LAK on r2SCAN geometries gives an In atom (bonded to 5 O; to 6 O without the defect; 2.21 Å from the defect) at an O vacancy (charge 0; the missing O was bonded to 2 In and 1 Ga; nearest metals In at 1.4 Å, Ga at 1.7 Å, In at 2.2 Å, Ga at 3.7 Å and Ga at 3.7 Å) in amorphous InGaZnO4 (remark: such values missed their lab check, which had only other elements; a learned potential made the glass) a ¹¹⁵In quadrupole coupling C_Q (eQV_zz/h) of -298 MHz.